DFT results

DFT-r2SCAN gives Tm2Ru3Ge5 (Ibam) an elastic shear modulus of 75 GPa and a Young's modulus E of 194 GPa.
r2SCAN+rVV10 gives NaMg2AlTe4 (I-42m) an elastic shear modulus of 10 GPa and a Young's modulus E of 27 GPa.
DFT-PBEsol predicts that SnGe2Si (I-42d) has an elastic shear modulus of 43 GPa and a Young's modulus E of 107 GPa.
DFT-r2SCAN predicts that LuGe2O5F (Pnma) has an elastic shear modulus of 103 GPa and a Young's modulus E of 263 GPa.
DFT-r2SCAN predicts that KSc4O6 (P2_1/m) has an elastic shear modulus of 35 GPa and a Young's modulus E of 91 GPa.
r2SCAN+rVV10 gives Sc4BiAs3 (Pm-3m) an elastic shear modulus of 54 GPa and a Young's modulus E of 134 GPa.
DFT-r2SCAN predicts that Ba3FeSi2O8 (C2/m) has an elastic shear modulus of 47 GPa and a Young's modulus E of 121 GPa.
DFT-r2SCAN gives Fe7Co11 (P4/mmm) an elastic shear modulus of 121 GPa and a Young's modulus E of 303 GPa.
r2SCAN+rVV10 gives Rb8PbBr7 (P-43m) an elastic shear modulus of 7 GPa and a Young's modulus E of 17 GPa.
DFT-r2SCAN gives Ti2CBi2 (R-3m) an elastic shear modulus of 19 GPa and a Young's modulus E of 50 GPa.
DFT-r2SCAN gives MgRhSi (Pnma) an elastic shear modulus of 58 GPa and a Young's modulus E of 151 GPa.
r2SCAN+rVV10 predicts that Mn6Ti8O25 (Pm-3m) has an elastic shear modulus of 51 GPa and a Young's modulus E of 134 GPa.
DFT-r2SCAN gives YNi4Ga (Cmmm) an elastic shear modulus of 72 GPa and a Young's modulus E of 186 GPa.
DFT-r2SCAN gives YAlSi (Cmcm) an elastic shear modulus of 69 GPa and a Young's modulus E of 166 GPa.
r2SCAN+U predicts that TlNi15CrSi7O32 (R3m) has an elastic shear modulus of 95 GPa and a Young's modulus E of 248 GPa.
r2SCAN+rVV10 gives RuC2O2I2 (P-1) an elastic shear modulus of 6.5 GPa and a Young's modulus E of 16.6 GPa.
r2SCAN+rVV10 predicts that RaAg2GeS4 (Ama2) has an elastic shear modulus of 17 GPa and a Young's modulus E of 47 GPa.
DFT-r2SCAN gives Ba5Nb3O13 (P6_3/m) an elastic shear modulus of 23 GPa and a Young's modulus E of 61 GPa.
r2SCAN+U predicts that orthorhombic yttrium orthoferrite has an elastic shear modulus of 91 GPa and a Young's modulus E of 236 GPa.
r2SCAN+rVV10 predicts that K16Cd8OTe15 (P-1) has an elastic shear modulus of 7 GPa and a Young's modulus E of 19 GPa.
r2SCAN+rVV10 gives Chevrel-phase Mo3Se4 an elastic shear modulus of 20 GPa and a Young's modulus E of 53 GPa.
DFT-r2SCAN predicts that Nb3Hg (P4/nmm) has an elastic shear modulus of 28 GPa and a Young's modulus E of 80 GPa.
DFT-r2SCAN predicts that lithium borocarbide (P-6m2) has an elastic shear modulus of 126 GPa and a Young's modulus E of 298 GPa.
r2SCAN+rVV10 predicts that MoO2Cl2 (Fmm2) has an elastic shear modulus of 15 GPa and a Young's modulus E of 38 GPa.
r2SCAN+rVV10 gives KSr2Mg2S2F5 (I4/mmm) an elastic shear modulus of 44 GPa and a Young's modulus E of 109 GPa.
r2SCAN+rVV10 gives NaTl2Cd(PO4)3 (C2/c) an elastic shear modulus of 31 GPa and a Young's modulus E of 83 GPa.
r2SCAN+rVV10 gives TeSe3 (P3121) an elastic shear modulus of 11 GPa and a Young's modulus E of 27 GPa.
DFT-r2SCAN gives Ni21In14Sn5Sb2 (P6/mmm) an elastic shear modulus of 50 GPa and a Young's modulus E of 131 GPa.
DFT-PBEsol predicts that La3Mg3Ni2Ga (P-62m) has an elastic shear modulus of 27 GPa and a Young's modulus E of 69 GPa.
DFT-r2SCAN gives LiCuMg2Te3 (Cmcm) an elastic shear modulus of 9 GPa and a Young's modulus E of 23 GPa.
DFT-r2SCAN predicts that ordered Cd0.5Zn0.5Ga2Se2S2 (P-42m) has an elastic shear modulus of 25 GPa and a Young's modulus E of 63 GPa.
r2SCAN+rVV10 predicts that LiCa3AlAs2S2 (P21/c) has an elastic shear modulus of 44 GPa and a Young's modulus E of 105 GPa.